Calculated properties

DFT (r2SCAN) run on F-Si(100)(2×1) with one Si-F bond on each dimer atom, one impact of a neutral 5 eV Cl atom, normal incidence, aim point 0.1 Å from the highest-lying Si, line–atom distances 0.59 Å (F, 1.5 Å above top) and 0.10 Å (Si, at top), 0 K slab, at the peak of the force on the projectile (remark: not checked against measurements; one trajectory, not a mean) finished: potential energy referenced to the undisturbed surface and a distant projectile = 1.79 eV
RPBE on r²SCAN geometries run on α-quartz SiO₂(0001) with 9.7 geminal silanols per nm² plus 2.8 HCl per nm², one impact of a neutral 25 eV Ar atom, incident along the normal, on a line that passes 1.88 Å from Cl 2.1 Å above the top and 0.48 Å from H 0.6 Å above the top, slab at 0 K, at the moment of the greatest force on the projectile (remark: not checked against measurements; one trajectory, not a mean) finished: potential energy referenced to the undisturbed surface and a distant projectile = 8.40 eV